DFT results

r²SCAN predicts that Hg3Cd2S5 [R3m] (uniaxially strained by -1.2% along [1-100]) has a strain energy per atom of 0.555 meV atom⁻¹ and a uniaxial stress (tension positive) of -0.520 GPa.
r²SCAN predicts that Li2AgAsSeS3 [Cm] (-1.2% biaxial strain in the (100) plane) has a strain energy per atom of 1.783 meV atom⁻¹ and an average in-plane normal stress (+ tensile, − compressive) of -1.024 GPa.
r²SCAN predicts that hexagonal La2O2S [P-3m1] (-2% uniaxial strain along [1-100]) has a strain energy per atom of 3.199 meV atom⁻¹ and a uniaxial stress (tension positive) of -2.377 GPa.
CHGNet 0.3.0 (machine-learned potential) gives a sheet of ZrSiTe (+3% uniaxial strain along a shortest lattice vector) a strain energy per atom of 7.643 meV atom⁻¹ and a σ2D (uniaxial, tensile positive) of 3.311 N/m.
MACE-MPA-0 (machine-learned potential) predicts that SnNi4Sb [P4mm] ([001]–[110] shear strain: +3%) has a strain energy per atom of 0.558 meV atom⁻¹ and a shear stress component of 0.418 GPa.
EAM (force field) gives Au9CuAg2 [C2/m] (+1.5% equibiaxial strain in (100)) a strain energy per atom of 4.461 meV atom⁻¹ and an average in-plane normal stress (+ tensile, − compressive) of 2.774 GPa.
PET-OMAD-S (machine-learned potential) gives CrNbMo2W2C6 [Cm] ((001) plane strained biaxially by -3.6%, remaining dimensions unchanged) a strain energy per atom of 75.70 meV atom⁻¹ and an average in-plane normal stress (+ tensile, − compressive) of -36.15 GPa.
r²SCAN gives SnGe4Se5 [C2/m] (uniaxially strained by -1% along [100]) a strain energy per atom of 0.619 meV atom⁻¹ and a uniaxial stress (tension positive) of -0.748 GPa.
MEAM (force field) gives Ni3W [P6_3/mmc] ((11-20) plane strained biaxially by +3.6%, remaining dimensions unchanged) a strain energy per atom of 57.36 meV atom⁻¹ and an average in-plane normal stress (+ tensile, − compressive) of 19.80 GPa.
GGA-PBEsol predicts that AuPd8Ge2 [C2/m] ((001) plane strained biaxially by +3%, remaining dimensions unchanged) (remark: doubtful: two programs disagree under PBEsol) has a strain energy per atom of 27.80 meV atom⁻¹.
EAM (force field) gives AgPtCuAl5 [P4mm] (+0.75% uniaxial strain along [001]) (remark: doubtful: it relaxed to a cell whose proportions differ from the given one's by over 8%) a strain energy per atom of 0.144 meV atom⁻¹ and a uniaxial stress (tension positive) of 0.391 GPa.
GFN1-xTB (tight binding) predicts that AlInP2 [P-4m2] (uniaxially strained by +3% along [001]) has a strain energy per atom of 3.474 meV atom⁻¹ and a uniaxial stress (tension positive) of 1.619 GPa.
SevenNet-l3i5 (machine-learned potential) gives AgTi2 [I4/mmm] (uniaxially strained by +0.75% along [100]) a strain energy per atom of 0.157 meV atom⁻¹ and a uniaxial stress (tension positive) of 0.395 GPa.
GGA-PBEsol gives AgCuGeS3 [Cm] (-0.75% equibiaxial strain in (001)) a strain energy per atom of 0.636 meV atom⁻¹ and an average in-plane normal stress (+ tensile, − compressive) of -0.628 GPa.
PET-OMat-S (machine-learned potential) predicts that stannite Cu2ZnSiTe4 [I-42m] (+1.5% biaxial strain in the (110) plane) has a strain energy per atom of 3.839 meV atom⁻¹ and an average in-plane normal stress (+ tensile, − compressive) of 1.448 GPa.
PET-OMat-S (machine-learned potential) predicts that Mn3Cr5Fe3Si5 [R3m] (-3% biaxial strain in the (0001) plane) has a strain energy per atom of 25.39 meV atom⁻¹ and an average in-plane normal stress (+ tensile, − compressive) of -12.57 GPa.
r²SCAN predicts that Sn3Ge3Se5Te [P4mm] (+0.8% equibiaxial strain in (001)) has a strain energy per atom of 1.295 meV atom⁻¹ and an average in-plane normal stress (+ tensile, − compressive) of 1.078 GPa.
rev-vdW-DF2 gives Pt2SnZrSe8 [P1] (+2% equibiaxial strain in (001)) a strain energy per atom of 4.377 meV atom⁻¹ and an average in-plane normal stress (+ tensile, − compressive) of 1.531 GPa.
r²SCAN predicts that K3TeO3F3 [R3] (+3% equibiaxial strain in (0001)) has a strain energy per atom of 5.947 meV atom⁻¹ and an average in-plane normal stress (+ tensile, − compressive) of 2.060 GPa.
r²SCAN gives Ga4In3P3Sb4 [R3m] (uniaxially strained by +0.75% along [0001]) a strain energy per atom of 0.535 meV atom⁻¹ and a uniaxial stress (tension positive) of 0.838 GPa.
MEAM (force field) gives Ni2Co [C2/m] (uniaxially strained by -2% along [010]) a strain energy per atom of 2.282 meV atom⁻¹ and a uniaxial stress (tension positive) of -3.276 GPa.
GGA-PBEsol predicts that PdSe2 [Pa-3] (uniaxially strained by -1% along [010]) has a strain energy per atom of 0.199 meV atom⁻¹ and a uniaxial stress (tension positive) of -0.519 GPa.
SevenNet-l3i5 (machine-learned potential) gives Bi2TeO6 [Aea2] (-0.75% biaxial strain in the (001) plane) a strain energy per atom of 1.046 meV atom⁻¹ and an average in-plane normal stress (+ tensile, − compressive) of -1.592 GPa.
PET-OMat-S+D3(BJ) (machine-learned potential) predicts that WCaO4 [I4_1/a] ([110]–[001] shear strain: +6.75%) has a strain energy per atom of 4.180 meV atom⁻¹ and a shear stress component of 1.426 GPa.